First-principles data

Within r²SCAN+rVV10, the etch step (*C)3Si(OH) + H2O(g) + H2O(g) → (*C)2Si(OH)2 + *CH + H2O(g) (H2O breaking the Si-C back bond, with a second H2O as the proton's relay) on OH/4H-SiC(0001) (1 OH per surface Si site) (simulation cell of 0.98 nm²) (remark: on the hexagonally stacked one of this polytype's two terraces; the saddle covers only a later part of the step; charges from the smooth valence density) is found to have a Bader charge Q<sub>B</sub> (reacting C, TS) of -2.42 e and a Bader charge Q<sub>B</sub> (reacting Si, TS) of 2.90 e.
The reaction aniline → C6H6N* + H* (by C-H scission) on bare ruthenium(0001) (A = 1.01 nm² per cell) was studied in r²SCAN+rVV10, where its q<sub>B</sub>(reacting C, TS) from Bader charge analysis equals -0.22 e and its q<sub>B</sub>(reacting H, TS) from Bader charge analysis equals -0.06 e.
The reaction Ru(tmm)(CO)3 → C7H5O3Ru* + H* (by C-H scission; Ru(tmm)(CO)3 = tricarbonyl(trimethylenemethane)ruthenium) at a full inhibitor layer of acetic acid (bound by AcOH → C2H3O2* + ½ H2; 7.4 per nm²), less one molecule per cell, on bare tungsten(110) (A = 1.48 nm² per cell) was studied in r²SCAN+rVV10, where its q<sub>B</sub>(reacting C, TS) from Bader charge analysis equals -0.35 e and its q<sub>B</sub>(reacting H, TS) from Bader charge analysis equals -0.23 e.
Within r²SCAN+rVV10, the reaction NMe2* → NMe* + CH3* (ligand's decomposition on a metal; following HNMe2 → NMe2* + H) on adsorbate-free Ir(111) (A = 1.02 nm² per surface cell) is found to have a net charge of the reacting C atom from Bader analysis of the transition state of -0.13 e and a net charge of the reacting N atom from Bader analysis of the transition state of -0.83 e.
The reaction [C3H8Si]H* + RuO4 → [C3H8Si]ORuO2(OH)* at a full inhibitor layer of (dimethylamino)trimethylsilane (bound by SiMe3(NMe2) + H* → SiC3H9* + C2H7N; 2.8 per nm²) on amorphous SiO2 with 4.1 OH per nm² (1.45 nm² cell) was studied in r²SCAN+rVV10 (remark: an unconfirmed saddle; one patch of a glass that a learned potential made; the slab has a lower form), where its q<sub>B</sub>(reacting C, TS) from Bader charge analysis equals -0.78 e and its q<sub>B</sub>(reacting H, TS) from Bader charge analysis equals 0.43 e.
Within r²SCAN+rVV10, the reaction Hf(NMe2)4 → C8H23HfN4* + H* (by C-H scission; Hf(NMe2)4 = tetrakis(dimethylamido)hafnium) at a full inhibitor layer of acetic acid (bound by AcOH → C2H3O2* + ½ H2; 6.8 per nm²), less one molecule per cell, on bare cobalt(0001) (A = 1.47 nm² per cell) (remark: an unconfirmed saddle) is found to have a q<sub>B</sub>(reacting C, TS) from Bader charge analysis of 0.50 e and a q<sub>B</sub>(reacting H, TS) from Bader charge analysis of -0.28 e.
The reaction [C4H6O2]H* + RuO4 → [C4H6O2]ORuO2(OH)* at a full inhibitor layer of butanoic acid (bound by nPrCOOH → C4H7O2* + ½ H2; 6.1 per nm²) on bare copper(111) (A = 1.48 nm² per cell) was studied in r²SCAN+rVV10 (remark: an unconfirmed saddle), where its q<sub>B</sub>(reacting C, TS) from Bader charge analysis equals -0.09 e and its q<sub>B</sub>(reacting H, TS) from Bader charge analysis equals 0.45 e.
The reaction butanal → C4H7O* + H* (by C-H scission) on bare C54-TiSi2(001) (1.57 nm² cell) was studied in r²SCAN+rVV10 (remark: other bonds change too; the slab has a lower form), where its q<sub>B</sub>(reacting C, TS) from Bader charge analysis equals 0.06 e and its q<sub>B</sub>(reacting H, TS) from Bader charge analysis equals -0.38 e.
Within r²SCAN+rVV10, the reaction Mo(cht)(CO)3 → Mo(cht)(CO)2* + CO* (Mo(cht)(CO)3 = tricarbonyl(cycloheptatriene)molybdenum) at a full inhibitor layer of 3-hexyne (bound by hexyne → C6H9* + ½ H2; 3.3 per nm²) on bare molybdenum(110) (A = 1.54 nm² per cell) (remark: a spectator ligand has slipped on or left its metal; an unconfirmed saddle) is found to have a q<sub>B</sub>(reacting C, TS) from Bader charge analysis of -0.09 e.
The reaction HfCpCl3 → C5H4Cl3Hf* + H* (by C-H scission; HfCpCl3 = trichloro(cyclopentadienyl)hafnium) on bare platinum(111) (A = 1.07 nm² per cell) was studied in r²SCAN+rVV10 (remark: its electronic state is in doubt), where its q<sub>B</sub>(reacting C, TS) from Bader charge analysis equals -0.27 e and its q<sub>B</sub>(reacting H, TS) from Bader charge analysis equals 0.12 e.
Within r²SCAN+rVV10, the reaction O-H* + butanal → O-(butanal·H)* on amorphous HfO<sub>2</sub> with 6.7×10¹⁴ OH/cm² (A = 1.19 nm² per cell) (remark: one patch of a glass that a learned potential made; other bonds change too) is found to have a q<sub>B</sub>(reacting C, TS) from Bader charge analysis of 1.04 e.
Within r²SCAN+rVV10, the reaction N-AlMeCl* + H → N-AlCl(CH2)* + H2 (hydrogen abstraction by a radical; following N-H* + AlMe2Cl → N-AlMeCl* + CH4; the grafted Al is bonded to one N and one NH2 of the surface) on AlN(10-10), with one NH2 on each top Al and one H on each top N (0.93 nm² cell) (remark: charges from the smooth valence density) is found to have an atoms-in-molecules (Bader) charge on the reacting carbon in the activated complex of -0.73 e.
The reaction Et* + H* → C2H6 (ligand's removal by adsorbed hydrogen; following C2H6 → Et* + H*) on bare Rh(111) (0.99 nm² cell) was studied in r²SCAN+rVV10 (remark: r2SCAN+rVV10's magnetism here may be an artefact), where its net charge of the reacting C atom from Bader analysis of the transition state equals -0.12 e and its net charge of the reacting H atom from Bader analysis of the transition state equals 0.01 e.
Within r²SCAN+rVV10, the reaction Ru(EtCp)2 → C14H17Ru* + H* (by C-H scission, on the surface's metal atoms; Ru(EtCp)2 = bis(ethylcyclopentadienyl)ruthenium) at a full inhibitor layer of butanal (bound by butanal → C4H7O* + ½ H2; 5.6 per nm²) on clean TiN(100) surface (A = 1.78 nm² per cell) (remark: an unconfirmed saddle) is found to have a q<sub>B</sub>(reacting C, TS) from Bader charge analysis of -0.32 e and a q<sub>B</sub>(reacting H, TS) from Bader charge analysis of -0.25 e.
The etch step (*C)3CH + H2O(g) → (*C)3C(OH) + H2(g) (H2O replacing H) on diamond(111), with one H on each top C atom (surface area of 0.88 nm² per cell) was studied in r²SCAN+rVV10, where its Bader charge of the reacting C atom in the activated complex equals -0.01 e and its Bader charge of the reacting O atom in the activated complex equals -1.17 e.